Simulation summary

compound	system	theory	remark	result
a-SiO₂ (4.1 OH/nm²)	C atom (in a molecule with no bond to the surface; bonded to H, 2 C and Mo; one of 12 alike) of intact adsorbed Mo(C6H6)2, areal coverage of 0.69 per square nanometer	PBEsol ΔSCF on r²SCAN+rVV10 geometries	not checked against measurements; one small patch, and a learned potential made the glass; the surface is metastable, as it has a lower form	core-level C 1s binding-energy shift (relative to C bonded to H, 2 C and Mo in gaseous Mo(C6H6)2) 0.08 eV
hydroxylated monoclinic HfO₂(1̄11) surface (2.3 terminal OH/nm², 2.3 bridging OH/nm²)	C atom (bonded to 2 H, C and Si) of intact adsorbed (3-aminopropyl)triethoxysilane, areal coverage of 0.76 per square nanometer	r²SCAN ΔSCF on r²SCAN+rVV10 geometries	not checked against measurements; partly dissociated, with a bond stretched by over 18%; a bond of the surface opens	core-level C 1s binding-energy shift (relative to C bonded to 2 H, C and Si in gaseous APTES) -0.74 eV; initial-state part of the C 1s shift (relative to C bonded to 2 H, C and Si in gaseous APTES) 0.37 eV; final-state (screening) part of the C 1s shift (relative to C bonded to 2 H, C and Si in gaseous APTES) -1.11 eV
Ru(0001), with a full layer of H in fcc hollows	C atom (in C6H12; bonded to H and 2 C, and to Ru of the surface; C-C 1.49 to 1.53 Å, C-surface Ru 2.17 Å) of reacted 3-hexyne (turned into C6H11 (with H from the slab, on H and Ru)), coverage 0.99 per nm²	r²SCAN ΔSCF on r²SCAN+rVV10 geometries	not checked against measurements; other products may be lower	core-level C 1s binding-energy shift (relative to C bonded to 2 C in gaseous hexyne, after adding the adsorbate-free surface's work function) -1.68 eV; initial-state part of the C 1s shift (relative to C bonded to 2 C in gaseous hexyne, after adding the adsorbate-free surface's work function) 1.58 eV; final-state (screening) part of the C 1s shift (relative to C bonded to 2 C in gaseous hexyne, after adding the adsorbate-free surface's work function) -3.26 eV